Calculated properties

| crystal | space group | case | functional | energy of substitution [eV] |
|---|---|---|---|---|
| orthorhombic NbWIr₃Co₃ | Amm2 | copper incorporated on the iridium sublattice (site 1 of 2), substitution level 1/12 | PBEsol | 0.97 |
| K2MgC2O6 | R-3m | Na substituting for Mg, 1 in 4 | PBEsol | 3.18 |